Computed values

Formula & Space group & System & Theory & Remark & Result \\
\hline
η-AuSn$_4$ & Ccce & shear strain of +5.4% between the [001] and [100] directions & vdW-DF3-opt2 & - & N(E) within ~0.2 eV of E$_F$ 0.453 states/eV per atom \\
NbNi$_5$ & F$\bar{4}$3m & under 1.5 GPa pressure & TM & - & N(E) within ~0.2 eV of E$_F$ 0.735 states/eV per atom \\
Co$_2$Pd$_3$Ni$_2$ & R3m & - & GGA-PBEsol & - & N(E) within ~0.2 eV of E$_F$ 1.223 states/eV per atom; near-E$_F$ spin polarization -70.74 %; largest local magnetic moment (spin contribution) 1.977 μB \\
Pd$_6$BiAs & R$\bar{3}$m & uniaxial ε_[0001] = +1.5%, ε$_⊥$ = 0 & r²SCAN & - & N(E) within ~0.2 eV of E$_F$ 0.614 states/eV per atom; energy relative to the unstrained structure 2.398 meV/atom; uniaxial normal stress (compression negative) 3.083 GPa \\
Sn2MnTe4 & R-3m & on the lattice of Ge2MnTe4 & vdW-DF-cx & - & N(E) within ~0.2 eV of E$_F$ 0.399 states/eV per atom; near-E$_F$ spin polarization 43.19 %; largest local magnetic moment (spin contribution) 3.904 μB \\
HfWCSi & R3m & - & LDA & - & N(E) within ~0.2 eV of E$_F$ 0.428 states/eV per atom; average band velocity magnitude at E$_F$ 3.913 10⁵ m/s \\
VPd$_5$Si & P4/mmm & - & r²SCAN+D3(BJ)-ATM & - & N(E) within ~0.2 eV of E$_F$ 0.325 states/eV per atom; near-E$_F$ spin polarization 57.21 %; largest local magnetic moment (spin contribution) 1.747 μB \\
Ti3GaC & Pm-3m & +3% biaxial strain in the (001) plane, other dimensions held & vdW-DF & - & N(E) within ~0.2 eV of E$_F$ 0.778 states/eV per atom; energy relative to the unstrained structure 27.91 meV/atom; ⟨σ$_∥$⟩ (tension positive) 9.116 GPa \\
InCuFe$_2$S$_4$ & I$\bar{4}$2m & - & r²SCAN & - & N(E) within ~0.2 eV of E$_F$ 0.250 states/eV per atom; largest local magnetic moment (spin contribution) 3.091 μB \\
IrCu$_3$Al$_4$ & P4/mmm & - & LDA & - & N(E) within ~0.2 eV of E$_F$ 0.339 states/eV per atom \\
TiRhCoPb & F-43m & - & WC & not the ground state & N(E) within ~0.2 eV of E$_F$ 0.811 states/eV per atom; average band velocity magnitude at E$_F$ 1.687 10⁵ m/s; near-E$_F$ spin polarization -22.77 %; largest local magnetic moment (spin contribution) 1.234 μB \\
AsSe & P6$_3$/mmc & under 4.5 GPa pressure & r²SCAN & doubtful & N(E) within ~0.2 eV of E$_F$ 0.497 states/eV per atom \\